| Compound | Space group | Case | Functional | Remark | Result |
|---|---|---|---|---|---|
| lanthanum iron nitride (La3Fe2N6) | I4/mmm | on the lattice of La3V2N6 | PBEsol | - | calculated band gap 0.0 eV |
| niobium cobalt germanide (Nb3Co4Ge4) | Immm | - | BEEF-vdW | - | volume 14 Å³ per atom |
| Ge2 Hf3 Nb3 Si1 | P-62m | - | LDA | - | ΔHf -0.5 eV per atom |
| Xe (xenon) | Im-3m | +3.6% shear strain between [001] and [110] | rVV10 | doubtful | orientationally averaged effective hole mass (harmonic average) 1.173 m_0 |
| TlInCl6 | C2 | -3.6% biaxial strain in the (001) plane | HSE06+D3 | - | unit cell dimension a 6.318 Å; lattice parameter b 10.94 Å; unit-cell edge length c 6.606 Å; mass per unit volume 4.075 g/cm3; ⟨dNN⟩ 2.524 Å; shortest Cl nearest-neighbour distance 2.515 Å |
| magnesium mercury zinc telluride (MgHg2Zn3Te6) | Pmm2 | at 4 GPa | PBEsol+D3 | - | orientationally averaged effective hole mass (harmonic average) 0.203 m_0 |
| Ga4 Se3 Te1 | P63mc | +1% uniaxial strain along [1-100] | LDA | - | electron effective mass m* 0.06 m_0 |
| Ruddlesden-Popper strontium orthotitanate | I4/mmm | +4.5% shear strain between [110] and [001] | r2SCAN | doubtful | orientationally averaged effective hole mass (harmonic average) 1.529 m_0 |
| CdSnO3 (cadmium metastannate) | R32 | - | SevenNet-l3i5 (machine-learned potential) | without LO-TO splitting | top zone-centre optical mode 599 cm^-1 |
| intermetallic TaTiNbMo5 | I4mm | - | PET-OMat-S (machine-learned potential) | - | lowest ω_opt(Γ) (< 0 if imaginary) 120.9 cm^-1 |
| iridium rhodium silicide (IrRhSi2) | P21/m | - | SCAN | doubtful: the average over energy may be far from the value at the Fermi level itself, and can even change the other way | density of states within about 0.2 eV of the Fermi energy 0.321 states/eV per atom |
| Br1 Cl3 Cs2 Sn1 | I4mm | - | LDA | - | electron effective mass m* 0.20 m_0 |
| C1 N3 Nb2 V2 | Cmmm | - | PBEsol+DMFT | - | largest lasting magnetic moment of any d shell in the paramagnetic regime 0.432 Bohr magnetons; largest unscreened (instantaneous) d-shell local moment 1.825 Bohr magnetons; effective mass enhancement 1.465 |
| Ge2 O7 Sr3 | I4/mmm | +3% uniaxial strain along [110] | PBEsol | - | electron effective mass m* 0.34 m_0 |
| Hf4ZrS10 | C2/m | +4.5% shear strain between [010] and [001] | rev-vdW-DF2 | - | orientationally averaged effective hole mass (harmonic average) 0.719 m_0; E(ε) − E(0) 7.265 meV/atom; shear component of the stress tensor 2.344 GPa |
| La5Ag4Zn | P4/mmm | - | PBEsol | - | calculated band gap 0.0 eV |
| C8H24Cl2CuN4O8 | P-1 | - | r2SCAN+D3(BJ) | - | largest local spin magnetic moment μ_spin 0.600 Bohr magnetons |
| zinc cobalt sulfide (ZnCoS2) | P-4m2 | on the lattice of ZnCoSe2 | TASK | - | net magnetization 0.0 Bohr magnetons per atom |
| GaB2As3 | P63mc | -1% biaxial strain in the (0001) plane | TM | - | density of states within about 0.4 eV of the Fermi energy 0.095 states/eV per atom |
| MnFeCo6 | Pmmm | - | PBEsol | doubtful | net magnetization 1.0 Bohr magnetons per atom |
| KCdGeO3F | P-6m2 | - | SevenNet-0 (machine-learned potential) | - | volume 18 Å³ per atom |
| calcium zirconium oxide (Ca4Zr3O10) | I4/mmm | at 6 GPa | r2SCAN | - | orientationally averaged effective hole mass (harmonic average) 1.373 m_0 |
| In4B3As7 | R3m | - | r2SCAN | - | volume 22 Å³ per atom |
| hafnium zirconium silicide (HfZrSi2) | P4/mmm | - | r2SCAN | - | lowest ω_opt(Γ) (< 0 if imaginary) 99.42 cm^-1 |
| Br6 Ge1 K2 | I4/m | on the lattice of K2GeCl6 | PBEsol | - | modulus of rigidity (Hill average) 8.87 GPa; Young's modulus (Voigt–Reuss–Hill average) 24.74 GPa; elastic modulus C11 57.16 GPa; elastic modulus C12 18.01 GPa; elastic modulus C13 40.75 GPa |
| hafnium niobium chromium nitride (Hf2Nb3CrN6) | P3m1 | - | MACE-MPA-0 (machine-learned potential) | - | bulk modulus K 282 GPa |
| C10H10F6ClN2P | C2/m | +3% shear strain between [100] and [010] | DD-RSH-CAM | doubtful: the differences between the cells may be largely numerical noise or rounding | calculated band gap 7.6 eV |
| WSe3 (tungsten triselenide) | C2/m | - | PBEsol | - | density of states within about 0.4 eV of the Fermi energy 0.555 states/eV per atom |
| intermetallic Ru3Cu2Al5 | P2/m | - | PBEsol | - | density of states within about 0.2 eV of the Fermi energy 0.268 states/eV per atom |
| Ag2NiSn | P3m1 | - | LDA | doubtful | average Fermi velocity 5.915 10⁵ m/s |
| Cd3 Hg1 S2 Se2 | R3m | +1.6% biaxial strain in the (11-20) plane, other dimensions held | PBEsol | doubtful: the gap is so narrow that the bands may be crossed or inverted | calculated band gap 0.1 eV |
| intermetallic Ga5Al3Bi8 | Amm2 | on the lattice of Ga5Al3Sb8 | BLYP | - | density of states within about 0.4 eV of the Fermi energy 0.055 states/eV per atom |